DFT results

compound  space group  theory  total magnetic moment per atom [Bohr magnetons per atom]
triclinic CrMn3O6  P1  r²SCAN+U  0.00
Na2CuRhF8  C2/m  r²SCAN+U  0.17
monoclinic Cl2F4ReTl2  C2/m  r²SCAN+rVV10  0.00
orthorhombic BaCa2O5Ru  Immm  DFT (r2SCAN)  0.00
tetragonal Ge2La2OY2  I4/mmm  DFT (r2SCAN)  0.21
triclinic Ba2CeO6W  P-1  r²SCAN+U  0.00
Mg14TiVO16  P4/mmm  r²SCAN+U  0.00
tetragonal CoIr3V4  I4/mmm  DFT (r2SCAN)  0.00
monoclinic CuMgO7V2  P2/c  DFT (r2SCAN)  0.00
Ca2LaTi2O7  I4/mmm  r²SCAN+U  0.00
cubic Cr4CuSe8Tl  F-43m  DFT (r2SCAN)  0.85
rhombohedral Br6Na2NpRb  R3  r²SCAN+rVV10  0.40
tetragonal CoGaPt2  I4/mmm  DFT (r2SCAN)  0.55
tetragonal AgFeGa2Rh4  P4/mmm  DFT (r2SCAN)  0.60
tetragonal Fe4RuZr5  P4/mmm  DFT (r2SCAN)  0.00
C30H34Co2N4O8  P-1  r²SCAN+rVV10  0.04
tetragonal Ga2MnZn  P4/mmm  DFT (r2SCAN)  0.00
orthorhombic MnPSc  Pnma  DFT (r2SCAN)  0.99
cubic Sc2C (discandium carbide)  Fd-3m  DFT (r2SCAN)  0.00
FeRh3Ga2  P4/mmm  DFT (r2SCAN)  0.72
triclinic C14H28Eu2N4O24  P-1  r²SCAN+rVV10  0.00
GdAuSn  P63mc  DFT (r2SCAN)  0.00
monoclinic Cl4PuSr  C2/c  r²SCAN+rVV10  1.00
cubic Fe4MgY  F-43m  DFT (r2SCAN)  1.52